Simulation summary

With DFT-HSE06, we obtain for NiPd3O6 (Cmmm) a calculated minimum direct energy gap of 1.02 eV. Calculations on YIrH6 (R-3m) with DFT-HSE06 yield a calculated minimum direct energy gap of 3.79 eV, a calculated electronic band gap E_g with SOC included of 2.59 eV and a calculated minimum direct band gap with spin-orbit coupling of 3.42 eV.